First-principles data

DFT-r2SCAN gives Hf₅Tl₂C₃ (space group R3̄m) a density of 13.30 g/cm³, an energy above competing phases of -1 meV/atom, a cohesive energy of 6.69 eV/atom and a states at Fermi level of 0.24 per eV per atom.
DFT-HSE06 predicts that CsSb4O6I (space group P6/mmm) has a theoretical least direct gap of 3.61 eV.
DFT-HSE06 predicts that trirutile-type magnesium ditantalate has a strongest Raman line above 50 cm⁻¹ in HSE06 of 704 cm⁻¹, a scattering efficiency of the strongest Raman line above 50 cm⁻¹ in HSE06 of 122.4 10⁻⁹ per cm and steradian, a scattering efficiency of all the Raman lines above 50 cm⁻¹, longitudinal ones aside, in HSE06 of 420.1 10⁻⁹ per cm and steradian, a share of the strongest Raman line in the spectrum's area, in HSE06 of 29 % and a highest vibration at Γ, without the longitudinal shift, in HSE06 of 903 cm⁻¹.
r2SCAN+rVV10 gives CuCd₂GaSe₄ (space group I4̄2m) a density of 5.64 g/cm³, an energy above competing phases of 21 meV/atom and a cohesive energy of 3.20 eV/atom.
DFT-r2SCAN gives Sc3SbTe2 (space group R-3m) a volume of 25.6 Å³/atom.
a fit to the RPA's screening (on r2SCAN's bands) gives AgZn₂AlTe₄ (space group I4̄2m) an inverse range of the screening of 1.17 Å⁻¹.
DFT-r2SCAN gives La₂Ni₄Ge₃As (space group P4mm) a surface energy of the lowest termination of the easiest face of 1.37 J/m².
DFT-r2SCAN gives GeSeS (space group P2₁/c) a volume of 27.6 Å³/atom.